Simulation summary

Within HSE06 on r2SCAN geometries, a Zn atom (bonded to 5 O; 2.66 Å from the defect) at interstitial H (charge +1; as a hydroxyl; nearest metals Ga at 2.5 Å, Zn at 2.6 Å, Zn at 2.7 Å, In at 2.7 Å and Zn at 3.1 Å) in amorphous InGaZnO4 (remark: such values missed their lab check; a learned potential made the glass) is found to have a C_Q(⁶⁷Zn) of 13.8 MHz.